Computed values

DFT (PBEsol) predicts that ZrO₂:Nd (6.25 cat%) in the monoclinic P21/c phase with compensating V_O on 1.56% of sites (coherent with the (001) plane of the polar phase at 0% biaxial strain, in its own most stable orientation, one SQS supercell (Zr₃₀Nd₂O₆₃)) (remark: not checked against measurements; 4f levels left out) has a calculated band gap (counting any defect levels) of 3.49 eV.
harmonic transition-state theory on optB88-vdW//rev-vdW-DF2 predicts that dissociation of adsorbed Al(CH₃)₃Cl into Al(CH₃)₃* and Cl* on Al-terminated NiAl(100) (remark: the same calculation in rev-vdW-DF2 missed its lab check on barriers) has a log10(k_rev/s⁻¹) at 300 °C, per site at unit coverages of 9.9.
LAK on r2SCAN geometries predicts that a Zn atom (bonded to 4 O at 1.91 to 2.12 Å) in amorphous phase of In-Ga-Zn-O with 3:2:1 cation stoichiometry (pristine structure from quench run 4) (remark: such values missed their lab check; a learned potential made the glass) has a ⁶⁷Zn quadrupole coupling C_Q (eQV_zz/h) of 32.7 MHz.
r2SCAN on HSE06 geometries gives a pair made of the H interstitial and an Y monovacancy in cubic yttrium oxide (charge -1, spin 1/2, on the Y site with 6 O at a mean 2.28 Å, about C1 symmetry, nucleus: Y with 6 O at 2.21 to 2.35 Å, 2.34 Å from the atom with the most spin) (remark: this charge is never the stable one) a site spin magnetisation (Voronoi-cell integration) of -0.009 electrons.
r2SCAN ΔSCF on r2SCAN+rVV10 geometries predicts that a C atom (in C12H9Co2O6; bonded to O and Co, and to 3 Ru of the surface; one of 2 alike) of reacted dicobalt hexacarbonyl tert-butylacetylene (split into C12H9Co2O6 (on O and Ru) and H (on Ru)) on O(2×2)/Ru(0001) surface with hcp-site O at 1/4 ML coverage (adsorption density 0.57 nm⁻²) (remark: not checked against measurements; other products may be lower) has a core-level C 1s binding-energy shift (relative to C bonded to O and Co in gaseous CCTBA, a mean over 6 such atoms, after adding the adsorbate-free surface's work function) of -2.71 eV, an initial-state part of the C 1s shift (relative to C bonded to O and Co in gaseous CCTBA, a mean over 6 such atoms, after adding the adsorbate-free surface's work function) of 0.38 eV and a final-state (screening) part of the C 1s shift (relative to C bonded to O and Co in gaseous CCTBA, a mean over 6 such atoms, after adding the adsorbate-free surface's work function) of -3.09 eV.
B2GP-PLYP-D3(BJ)//ωB97X-D3(BJ) gives the gas-phase dissociative ionization e⁻ + VCpF → VCp + F⁺ + 2 e⁻ (remark: not checked against measurements) a 0 K thermochemical limit for the reaction of 24.00 eV.
harmonic transition-state theory on RPBE//rev-vdW-DF2 predicts that the elementary step SiCl₄* → SiCl₃* + Cl* on RuSi(110) (CsCl structure, Ru/Si termination) precovered with 12.3 F nm⁻² (0.97 nm² surface supercell) (remark: the layer has a lower arrangement that the search missed; the surface itself rearranges; counts from the reactant's rearranged layer; the top may be too high, as its layer is in a higher form than the reactant's; may include a further rebuilding of the surface; only an estimate, as no saddle converged; DFT didn't follow the whole path) has a log10 of the reactive sticking coefficient at 300 °C, neglecting site blocking by the layer of -53.8.
r2SCAN meta-GGA gives the Nb interstitial in VN (vanadium nitride) [P6̄m2, hexagonal] (remark: not checked against measurements; it pushes an atom of V off its site) a heat of solution of Nb from bulk niobium of 9.89 eV.